DFT results

Within r²SCAN, CoNiAs₂ (Pnnm) is found to have a density of states within about 0.2 eV of the Fermi level of 0.652 states/eV per atom.
A sheet of CdGeI4 (Pm) (1 layer) was studied in vdW-DF-C09, where its ionization energy equals 5.92 eV.
A neutral N interstitial in rock-salt YS (Fm-3m) (32-atom cell, Y-rich) was studied in LDA (remark: doubtful: it includes the strain energy of another functional's geometry), where its formation energy equals -1.14 eV.
Within LDA, ZrTiN₂ (R3̄m) is found to have a lattice constant a of 3.085 Å, a lattice constant c of 15.06 Å, a density of 6.705 g/cm³, a mean distance to the nearest neighbour of 2.154 Å and a shortest distance between two atoms of 2.129 Å.
Within GGA-PBEsol, an epsilon-Ag₃Sn(100) slab (Pmmn) (7.2 Å thin film) is found to have a surface energy of 0.80 J/m2.
Within GGA-PBEsol, Hf incorporated on the Ta sublattice in TaNbN₂ (Imm2) (site fraction 1/9) (remark: doubtful) is found to have a net spin moment of the cell of 0.002 μB and a largest spin moment on one atom of 0.000 μB.
Within PBEsol+D3(BJ), a BeZnSe₂(110) slab (I4̄2d) (3.9 Å thin film) is found to have a theoretical band gap of 3.30 eV.
Within GGA-PBEsol, a neutral As vacancy defect in RbMg₂AsSe (I4̄m2) (-1% biaxial strain in the (001) plane of the ordered structure, 25-atom supercell) is found to have a mean outward shift of the defect site's first shell of neighbours of 0.204 Å and a largest shift of a host atom of 0.832 Å.
Within SevenNet-l3i5 (machine-learned potential), the (010) surface of TiIrO4 (P21/c) (6.9 Å film) is found to have a surface energy of 1.27 J/m2.
As measured, the (111) surface of SrF2 (Fm-3m) has a surface energy of 0.356 J/m² (single crystal, (111) face, cleavage). The (111) surface of cubic SrF2 (Fm-3m) (13.3 Å film) was studied in PBE+D4 (remark: doubtful: it includes the strain energy of another functional's geometry), where its surface energy equals 0.41 J/m2.
beta-elemental tin (I4₁/amd) was studied in GGA-PBE, where its density of states within about 0.2 eV of the Fermi level equals 0.465 states/eV per atom and its mean Fermi velocity equals 12.92 10⁵ m/s.
TaSSe (P6₃mc) was studied in PBE+D3(BJ), where its lattice constant a equals 3.362 Å, its lattice constant c equals 12.37 Å, its density equals 8.005 g/cm³, its mean distance to the nearest neighbour equals 2.509 Å and its mean spacing of the layers equals 6.186 Å.